Calculated properties

Task: estimate the HSE06 result for F_O in a-InGaZnO₄ (oxygen site, original nearest neighbors: Ga 1.84 Å, Zn 1.96 Å, In 2.19 Å) (remark: a learned potential made the glass; not checked against measurements; one site in one model).
Answer: transition level below conduction band (+1/-1) -1.28 eV

Task: estimate the r2SCAN+rVV10 result for Hf(OiPr)4 adsorbed on α-cristobalite SiO2(101) with 2.4 OSiMe3 and 2.4 OH per nm² (intact molecule, surface coverage 0.61 nm^-2) (remark: not checked against measurements; one of several forms of this termination; counts from the monomer, though the vapour can be largely dimers).
Answer: adsorption energy (negative if bound) -0.88 eV